Computed values

We ran PET-OMat-S (machine-learned potential) on a neutral W-on-Mo antisite (next to 1 Mo and 7 W) in TaW8Mo3 in C2/m (36-atom cell, from the pure elements) and found that its formation energy E_f is -0.01 eV.
We ran GGA-PBEsol on YPdAl in Pnma and found that its ΔE_f is -0.90 eV/atom.
We ran SevenNet-0 (machine-learned potential) on neutral Zn on the Mg site (4-fold site) in Mg2Zn4S5Te in P3, trigonal (36-atom cell, μ_i = μ_i(pure element)) and found that its formation energy E_f is 1.25 eV.
We ran PET-OMat-S (machine-learned potential) on Ir2Ag3PtNi2Al8 in Amm2, orthorhombic and found that its shear sound speed (polycrystalline) is 2.241 km/s and its elastic Debye temperature θ_D is 309.0 K.
We ran r²SCAN on a neutral Al vacancy (site 4 of 4) in MnAl5 in P21/m (36-atom cell) and found that its mean radial displacement of the defect's first coordination shell (positive outward) is -0.090 Å and its maximum change in position of a host atom is 0.401 Å.
When the (100) surface of Mg5Zn4 in I4/mmm (13.1 Å film) is calculated with DFT-LDA, the density of states N(E) averaged over approximately E_F ± 0.2 eV is 0.396 states/eV per atom.
When ordered ScCu2Al2.5Ga0.5 in Cmmm, orthorhombic is calculated with HSE, the calculated E_gap is 0.00 eV.
We ran r2SCAN+SOC on the (101) facet of Mg3PtAu2 in P4/mmm, tetragonal (slab thickness = 6.0 Å) and found that its E_vac − E_F is 3.87 eV.
When the (110) facet of Mg5PdAg4 in P4/mmm, tetragonal (slab thickness = 9.2 Å) is calculated with r²SCAN, the average nearest-neighbor distance is 2.779 Å, the slab thickness between the outermost nuclei is 7.308 Å and the minimum distance between any two atoms is 2.620 Å.
When Pd19PtAl8 in C2 is calculated with HSE, the density of states N(E) averaged over approximately E_F ± 0.4 eV is 0.260 states/eV per atom.
We ran HISS on HfTi5Rh8In2 in P2/m and found that its calculated E_gap is 0.00 eV.
We ran r²SCAN on a Sn substitutional on Al in Ca5Ag2Al in Fmmm, orthorhombic (1 of 4 replaced) and found that its density of states N(E) averaged over approximately E_F ± 0.4 eV is 0.637 states/eV per atom.